subsurface N_i in NiAl(100) (Al termination), energetically most favourable site 2.15–4.3 Å into the slab, at 1.5 N atoms per square nanometre by r2SCAN+rVV10 on rescaled rev-vdW-DF2 geometries (remark: the same calculation in rev-vdW-DF2 missed its lab check on pure metals; the clean slab may be magnetic) → incorporation energy of N with μ_N = E(NH3) − 3/2 E(H2) (gas-phase molecules, negative when exothermic) 2.40 eV
subsurface P_i in IrSi(011) (Si termination), axis order b < a < c, 1.3 nm⁻² of P, most stable site (depth ≤ 2.15 Å) by BEEF-vdW on rescaled rev-vdW-DF2 geometries (remark: the same calculation in rev-vdW-DF2 missed its lab check on pure metals; a host atom moved far off its site; metastable, as a structure with a displaced host atom lies over 1 eV lower) → incorporation energy of P with μ_P = E(PH3) − 3/2 E(H2) (gas-phase molecules, negative when exothermic) 1.41 eV, energy referenced to phosphorus adsorbed on the surface 2.11 eV
subsurface interstitial O under the Al/Rh-terminated RhAl(110) surface, 1.3 O atoms/nm², most stable site 2.15 to 4.3 Å deep by rev-vdW-DF2 (remark: this method missed its lab check on pure metals) → O incorporation energy referenced to gaseous H2O minus H2 (negative means exothermic) 2.74 eV, energy referenced to oxygen adsorbed on the surface 3.37 eV
subsurface B_i at the Si-terminated MnP-type RhSi(011) surface, axis order b < a < c, 1.3 nm⁻² of B, most stable site (depth ≤ 2.15 Å) by rev-vdW-DF2 (remark: this method missed its lab check on pure metals; metastable, as a structure with a displaced host atom lies lower) → incorporation energy of B with μ_B = E(BH3) − 3/2 E(H2) (gas-phase molecules, negative when exothermic) -0.11 eV, energy referenced to boron adsorbed on the surface -0.03 eV